| Formula | Case | Functional | Remark | Fermi level above the monoclinic HfO2 VBM at which charge states +1 and -1 have equal formation energy [eV] |
|---|---|---|---|---|
| V_O–H complex near the m-HfO2(001)/a-SiO2 interface | at a depth of 0.7 Å in monoclinic HfO2 from interface 1 | HSE06 | one site in one model; includes a wider rearrangement of the stack; its rebonding leaves an atom further out short of a bond; this method missed its lab check | 4.76 |